With LAK on r2SCAN geometries, we obtain for a Ga atom (bonded to 5 O at 1.89 to 2.00 Å) in amorphous InGaZnO4 (defect-free, quenched sample 1) (remark: such values missed their lab check; a learned potential made the glass; the sign means little, as η is near 1) a quadrupole coupling C_Q of ⁷¹Ga of 17.4 MHz.
Calculations on a Ga atom (bonded to 5 O at 1.83 to 2.26 Å) in a-Ga$_{2}$O$_{3}$ (pristine, quenched model 4) with r²SCAN (remark: such values missed their lab check; a learned potential made the glass) yield a quadrupole coupling C_Q of ⁷¹Ga of -17.6 MHz and a field-gradient asymmetry η of 0.83.
With HSE06 on r2SCAN geometries, we obtain for a Ga atom (bonded to 4 O at 1.81 to 1.88 Å) in a-Ga-Zn-O (cation ratio Ga:Zn = 2:1) (pristine, quenched model 2) (remark: such values missed their lab check; a learned potential made the glass) a quadrupole coupling C_Q of ⁷¹Ga of -15.3 MHz.
Calculations on a Ga atom (with a share of the trapped electrons; neighbours O at 1.87, 1.90 and 1.93 Å; nearest metal Zn at 2.53 Å; 1.55 Å from the defect) at an O vacancy (charge 0; the missing O was bonded to 1 Ga and 2 Zn; nearest metals Ga at 1.5 Å, Zn at 1.6 Å, Zn at 1.7 Å, Zn at 3.2 Å and Ga at 3.3 Å) in amorphous InGaZnO_x (In/Ga/Zn molar ratio 1/1/2) with LAK on r2SCAN geometries (remark: such values missed their lab check; a learned potential made the glass) yield a quadrupole coupling C_Q of ⁷¹Ga of -7.6 MHz and a field-gradient asymmetry η of 0.40.
Calculations on a Ga atom (bonded to 4 O; 3.68 Å from the defect) at interstitial H (charge +1; as a hydroxyl; nearest metals Zn at 2.4 Å, Zn at 2.5 Å, Zn at 2.7 Å, Ga at 3.1 Å and Ga at 3.1 Å) in amorphous InGaZnO_x (In/Ga/Zn molar ratio 1/2/1) with r²SCAN (remark: such values missed their lab check; a learned potential made the glass) yield a quadrupole coupling C_Q of ⁷¹Ga of 9.2 MHz and a field-gradient asymmetry η of 0.60.
Calculations on a Ga atom (bonded to 4 O; to 5 O without the defect; 2.50 Å from the defect) at an O vacancy (charge +2; the missing O was bonded to 2 Ga and 1 Zn; nearest metals Zn at 2.0 Å, Ga at 2.2 Å, Ga at 2.3 Å, Ga at 2.5 Å and Ga at 3.3 Å) in amorphous In-Ga-Zn oxide (In:Ga:Zn = 2:1:1) with HSE06 on r2SCAN geometries (remark: such values missed their lab check; a learned potential made the glass) yield a quadrupole coupling C_Q of ⁷¹Ga of 24.9 MHz.
With r²SCAN, we obtain for a Ga atom (bonded to 4 O; 3.98 Å from the defect) at an O vacancy holding one H (charge -1; as H on metal; the missing O was bonded to 1 In and 2 Ga; nearest metals Ga at 1.5 Å, Ga at 1.7 Å, In at 2.7 Å, Zn at 3.1 Å and In at 3.5 Å) in amorphous InGaZnO_x (In/Ga/Zn molar ratio 1/3/2) (remark: such values missed their lab check; a learned potential made the glass; metals trap two of the electrons, and in HSE06 such forms are almost never as stable as charge +1) a quadrupole coupling C_Q of ⁷¹Ga of 9.5 MHz and a field-gradient asymmetry η of 0.47.
With HSE06 on r2SCAN geometries, we obtain for a Ga atom (bonded to 5 O; 3.64 Å from the defect) at an O vacancy holding one H (charge -1; as H on metal; the missing O was bonded to 3 Ga; nearest metals Ga at 1.8 Å, Ga at 2.2 Å, Ga at 2.4 Å, Ga at 2.8 Å and Zn at 3.2 Å) in amorphous InGaZnO_x (In/Ga/Zn molar ratio 1/4/1) (remark: such values missed their lab check; a learned potential made the glass; it may ionize in a larger cell; metals trap two of the electrons, and in HSE06 such forms are almost never as stable as charge +1) a quadrupole coupling C_Q of ⁷¹Ga of 7.3 MHz.
Calculations on a Ga atom (bonded to 5 O; 3.31 Å from the defect) at an O vacancy holding one H (charge +1; as H on metal; the missing O was bonded to 1 In and 3 Ga; nearest metals Ga at 2.1 Å, Ga at 2.1 Å, In at 2.2 Å, Ga at 2.4 Å and Ga at 3.2 Å) in a-In-Ga-O (cation ratio In:Ga = 1:2) with r²SCAN (remark: such values missed their lab check; a learned potential made the glass; the sign means little, as η is near 1) yield a quadrupole coupling C_Q of ⁷¹Ga of 15.2 MHz and a field-gradient asymmetry η of 0.95.
Calculations on a Ga atom (bonded to 4 O; 3.34 Å from the defect) at an O vacancy (charge 0; the missing O was bonded to 1 In and 2 Ga; nearest metals In at 1.7 Å, Ga at 1.8 Å, Ga at 2.5 Å, Ga at 3.3 Å and In at 3.4 Å) in a-In-Ga-O (cation ratio In:Ga = 2:1) with LAK on r2SCAN geometries (remark: such values missed their lab check; a learned potential made the glass; includes a lasting rearrangement of the glass) yield a quadrupole coupling C_Q of ⁷¹Ga of 7.7 MHz.
With r2SCAN with semicore states, we obtain for a Ga atom (bonded to 4 O at 1.82 to 1.87 Å) (the lower in coupling of 2 such) in a-In-Ga-O (cation ratio In:Ga = 1:5) (pristine, quenched model 2) (remark: such values missed their lab check; a learned potential made the glass) a quadrupole coupling C_Q of ⁷¹Ga of 14.0 MHz.
With r²SCAN, we obtain for a Ga atom (with a share of the trapped electrons; neighbours O at 1.90, 1.94 and 1.97 Å; nearest metal In at 2.75 Å; 1.58 Å from the defect) at an O vacancy (charge 0; the missing O was bonded to 3 In and 1 Ga; nearest metals Ga at 1.6 Å, In at 1.9 Å, In at 2.4 Å, In at 2.4 Å and Ga at 3.5 Å) in amorphous InGaZnO_x (In/Ga/Zn molar ratio 2/1/2) (remark: such values missed their lab check; a learned potential made the glass) a quadrupole coupling C_Q of ⁷¹Ga of -19.4 MHz and a field-gradient asymmetry η of 0.27.
With HSE06 on r2SCAN geometries, we obtain for a Ga atom (bonded to 4 O at 1.83 to 1.88 Å) in amorphous In-Ga oxide (In:Ga = 1:1) (defect-free, quenched sample 3) (remark: such values missed their lab check; a learned potential made the glass) a quadrupole coupling C_Q of ⁷¹Ga of 6.8 MHz.
With r²SCAN, we obtain for a Ga atom (bonded to 4 O; 3.06 Å from the defect) at interstitial H (charge +1; as a hydroxyl; nearest metals Ga at 2.4 Å, Zn at 2.4 Å, Ga at 2.6 Å, Ga at 3.1 Å and Ga at 3.2 Å) in a-Ga-Zn-O (cation ratio Ga:Zn = 5:1) (remark: such values missed their lab check; a learned potential made the glass) a quadrupole coupling C_Q of ⁷¹Ga of 22.2 MHz and a field-gradient asymmetry η of 0.08.
With LAK on r2SCAN geometries, we obtain for a Ga atom (bonded to 4 O; 2.88 Å from the defect) at an O vacancy holding one H (charge +1; as H on metal; the missing O was bonded to 1 In and 2 Ga; nearest metals Ga at 1.7 Å, In at 2.0 Å, Ga at 2.8 Å, Ga at 2.9 Å and Ga at 3.3 Å) in amorphous InGaZnO_x (In/Ga/Zn molar ratio 2/3/1) (remark: such values missed their lab check; a learned potential made the glass) a quadrupole coupling C_Q of ⁷¹Ga of -16.2 MHz.
Calculations on a Ga atom (with a share of the trapped electrons; neighbours O at 1.87, 1.87 and 1.90 Å; nearest metal Ga at 2.58 Å; 1.6 Å from the defect) at an O vacancy (charge 0; the missing O was bonded to 1 In and 2 Ga; nearest metals Ga at 1.6 Å, Ga at 1.9 Å, In at 2.0 Å, Ga at 3.2 Å and In at 3.2 Å) in amorphous In-Ga oxide (In:Ga = 3:1) with r²SCAN (remark: such values missed their lab check; a learned potential made the glass) yield a quadrupole coupling C_Q of ⁷¹Ga of -12.4 MHz and a field-gradient asymmetry η of 0.70.
Calculations on a Ga atom (bonded to 4 O at 1.80 to 1.89 Å) (the lower in coupling of 2 such) in amorphous InGaZnO_x (In/Ga/Zn molar ratio 1/3/6) (pristine, quenched model 2) with r2SCAN with semicore states (remark: such values missed their lab check; a learned potential made the glass) yield a quadrupole coupling C_Q of ⁷¹Ga of -10.7 MHz.
Calculations on a Ga atom (bonded to 4 O at 1.80 to 1.90 Å) in amorphous In-Ga-Zn oxide (In:Ga:Zn = 2:2:1) (defect-free, quenched sample 5) with r²SCAN (remark: such values missed their lab check; a learned potential made the glass) yield a quadrupole coupling C_Q of ⁷¹Ga of 27.7 MHz and a field-gradient asymmetry η of 0.08.
Calculations on a Ga atom (bonded to 4 O; 2.41 Å from the defect) at interstitial H (charge +1; as a hydroxyl; nearest metals Ga at 2.4 Å, In at 2.6 Å, In at 2.9 Å, In at 2.9 Å and In at 3.1 Å) in amorphous InGaZnO_x (In/Ga/Zn molar ratio 3/2/1) with LAK on r2SCAN geometries (remark: such values missed their lab check; a learned potential made the glass; includes a lasting rearrangement of the glass) yield a quadrupole coupling C_Q of ⁷¹Ga of 20.2 MHz.
With LAK on r2SCAN geometries, we obtain for a Ga atom (bonded to 5 O; 3.56 Å from the defect) at an O vacancy holding one H (charge +1; as H on metal; the missing O was bonded to 2 In and 2 Zn; nearest metals In at 2.0 Å, Zn at 2.2 Å, In at 2.3 Å, Zn at 2.6 Å and In at 3.4 Å) in amorphous InGaZnO_x (In/Ga/Zn molar ratio 4/2/3) (remark: such values missed their lab check; a learned potential made the glass) a quadrupole coupling C_Q of ⁷¹Ga of 14.4 MHz.